r2SCAN predicts that La2Ni2Ge (space group C2/c) has an occupation n_4s per Ge atom of 1.4, an EF-referenced center of mass of the occupied Ge 4s partial DOS of -8.80 eV, an occupation n_4p per Ge atom of 3.0 and an EF-referenced center of mass of the occupied Ge 4p partial DOS of -2.70 eV.
r2SCAN predicts that Cd3O2Cl2 (space group No. 14) has a calculated E_gap of 1.78 eV.
r2SCAN gives ScHf5Ir6 (space group No. 71) an interband imaginary permittivity ε″ at 0.5 eV of 36, an interband imaginary permittivity ε″ at 0.75 eV of 39, an interband imaginary permittivity ε″ at 1 eV of 30, an interband imaginary permittivity ε″ at 1.25 eV of 24, an interband imaginary permittivity ε″ at 1.5 eV of 22 and an interband imaginary permittivity ε″ at 2 eV of 23.
r2SCAN with spin–orbit coupling gives KLuP2S6 (space group No. 2) a magnitude of the valence-band spin splitting of 0.00 meV, a spin-splitting parameter α of the valence band of 0.00 eV Å, a spin-splitting energy ΔE (CB) of 0.00 meV and a SOC-induced spin-splitting parameter α (conduction band) of 0.00 eV Å.